Compound & Method & Result \\
\hline
a-Ti0.50Si0.50/Si contact with Si-site S in the film (wide sample #3, site #1, neighbors 2 × Ti, 3 × Si) & PET-MAD (a learned potential, unrelaxed) & segregation energy from the bulk -1.28 eV \\
Sb for Si in plane 2 (site 3, with 1 Ti, 2 Ge and 2 Si as neighbours) at a contact of amorphous Ti0.62(Si,Ge)0.38 on Si0.5Ge0.5, sample 2 & PET-MAD (a learned potential, unrelaxed) & segregation energy from the bulk -0.328 eV \\
Ga for Si in the film (site 8, with 7 Ti and 3 Ge as neighbours) at a contact of amorphous Ti0.62(Si,Ge)0.38 on Si0.5Ge0.5, sample 1 & PET-MAD (a learned potential, unrelaxed) & segregation energy from the bulk 0.392 eV \\
P for Ge in the film (site 4, with 2 Ti, 3 Ge and 1 Si as neighbours) at a contact of amorphous Ti0.33(Si,Ge)0.67 on Si0.5Ge0.5, sample 4 & r2SCAN (VASP, relaxed, force limit: 0.01) & segregation energy from the bulk -0.697 eV; shift of the electron barrier -0.0551 eV; volume added by the dopant -3.25 Å³ \\
B for Si in plane 3 (site 1, with 4 Si as neighbours) at a contact of amorphous Ti0.50Si0.50 on Si, sample 26 & r2SCAN (our DFT code, on VASP's structure) & segregation energy from the bulk -0.904 eV; shift of the electron barrier 0.326 eV \\
Se impurity occupying Si site 12 in the amorphous Ti0.50Si0.50 contact film on Si (sample 24, neighbouring atoms: 5 Ti and 3 Si) & r2SCAN (VASP, relaxed) & segregation energy from the bulk -1.21 eV; shift of the electron barrier 0.0453 eV; volume added by the dopant 7.60 Å³ \\
sample 9 of the contact of amorphous Ti0.50Si0.50 on silicon with Si replaced by Al at plane 4, site 4 (4 Si neighbours) & r2SCAN (our DFT code, on VASP's structure) & segregation energy from the bulk -0.953 eV; shift of the electron barrier 0.576 eV \\
Sb for Si in plane 3 (site 1, with 4 Si as neighbours) at a contact of amorphous Ti0.50Si0.50 on Si, sample 7 & r2SCAN (VASP, relaxed) & segregation energy from the bulk 0.0343 eV; shift of the electron barrier -0.386 eV; volume added by the dopant 8.40 Å³ \\
In for Si in plane 2 (site 4, with 1 Ti and 4 Si as neighbours) at a contact of amorphous Ti0.50Si0.50 on Si, sample 4 & HSE06 + SOC & segregation energy from the bulk -1.25 eV; shift of the electron barrier 0.251 eV \\
amorphous Ti0.50(Si,Ge)0.50 contact to Si0.5Ge0.5 with Se substituted for Ge at film site 11 (neighbours: 4 Ti, wide sample 9) & r2SCAN (VASP, relaxed) & segregation energy from the bulk -2.98 eV; shift of the electron barrier 0.000914 eV; volume added by the dopant 1.77 Å³ \\
Ga_Si at the a-Ti0.50Si0.50/Si contact (sample 19, plane 2, site 4, neighbours: 1 Ti, 4 Si) & r2SCAN (VASP, relaxed) & segregation energy from the bulk -0.883 eV; shift of the electron barrier 0.323 eV; volume added by the dopant 1.06 Å³ \\
As for Si in plane 4 (site 2, with 3 Ge and 1 Si as neighbours) at a contact of amorphous Ti0.50(Si,Ge)0.50 on Si0.5Ge0.5, sample 2 & r2SCAN (VASP, relaxed) & segregation energy from the bulk -0.337 eV; shift of the electron barrier -0.504 eV; volume added by the dopant 5.73 Å³ \\
B-doped a-Ti0.62(Si,Ge)0.38/Si0.5Ge0.5 contact sample 3 (dopant on Si site 1, layer 3, neighbors: 4 Si) & PET-MAD (a learned potential, unrelaxed) & segregation energy from the bulk 0.199 eV \\
sample 23 of the contact of amorphous Ti0.50Si0.50 on silicon with Si replaced by Sn at plane 5, site 1 (4 Si neighbours) & r2SCAN (VASP, relaxed) & segregation energy from the bulk 0.0577 eV; shift of the electron barrier -0.0252 eV; volume added by the dopant 7.38 Å³ \\